First-principles data

With r²SCAN, we obtain for the (0001) Zr3GeC2 surface (P63/mmc, #194) a surface formation energy of 2.21 J/m2. Calculations on Sc7Pd40Sn8Si (I4/mmm, #139) with r²SCAN yield a density of 9.67 g cm⁻³, a signed distance to the hull of all other phases (positive above) of 38 meV/atom, an E_coh of 4.65 eV atom⁻¹ and a N(EF) of 0.22 per eV per atom. Calculations on copper(I) selenide (Pnma, #62) (NM calculation) with r²SCAN yield an E_f of -0.10 eV atom⁻¹. Experimentally, Cu2Se (phase not stated) has a formation enthalpy of -59.4 kJ/mol (298 K). Calculations on Ca2Si (Fm-3m) with r²SCAN yield a magnetic moment per atom of 0.00 Bohr magnetons per atom.